a-InGaZnO₄ model prepared by cooling at 3 K/ps, In atom (with a share of the trapped electrons; neighbours O at 2.10, 2.10, 2.14, 2.29 and 2.32 Å; nearest metal Ga at 2.99 Å; 2.0 Å from the defect) at an O vacancy (charge 0; the missing O was bonded to 3 In and 1 Zn; nearest metals In at 1.4 Å, In at 2.0 Å, In at 2.7 Å, Zn at 2.7 Å and Ga at 3.1 Å) by LAK on r2SCAN geometries (remark: such values missed their lab check, which had only other elements; a learned potential made the glass; it may ionize in a larger cell) → ¹¹⁵In C_Q 74 MHz, electric field gradient asymmetry parameter 0.83